Computed values

At the PW91 level, Pd$_2$Pt$_2$Al$_3$Ge (#1) shows a density of states within about 0.4 eV of the Fermi energy of 0.227 states/eV per atom.
According to PBE, the point defect In$_{Si}$ (site 4 of 4) in Ir$_2$PtPdSi$_4$ (#6) (6.25% In doping) has a density of states within about 0.4 eV of the Fermi energy of 0.176 states/eV per atom.
According to PBEsol, a neutral C vacancy (site 2 of 3) in Hf4ZrC5 (R-3m) (30-atom cell) has a density of states within about 0.4 eV of the Fermi energy of 0.156 states/eV per atom.
According to r²SCAN, the point defect Pt$_{Fe}$ in FeNi$_2$ (#139) (1 of 9 replaced) has a density of states within about 0.4 eV of the Fermi energy of 0.779 states/eV per atom, an electron spin polarization in an energy window around E$_F$ of -58.74 %, a total magnetization of the cell of 36.07 μ_B and a largest single-site spin moment (m$_{max}$) of 3.054 μ_B.